When C$_{12}$H$_{20}$Ca$_2$CuN$_6$O$_{22}$ (P$\bar{1}$) is calculated with r²SCAN+U+rVV10, the Cu atomic magnetic moment μ(Cu) is 0.71 μB.
We ran r2SCAN on K$_6$ZnF$_{12}$ (R$\bar{3}$) and found that its Zn atomic magnetic moment μ(Zn) is 0.27 μB.